{"formula": "clean Si0.75Ge0.25(001) (2 × 1)", "case": "band of the antisymmetric As-H stretch of AsH2 bonded to Si (one mode per cell) at the reacting site after the step AsH3(g) → AsH2* + H* (at the two atoms of one dimer (bare Si and bare Si)), cell covering 2.4 square nanometres", "xc": "PBEsol", "remark": "not checked against measurements; the product may have lower forms", "infrared intensity per cell for polarization perpendicular to the surface [km/mol]": 2.2}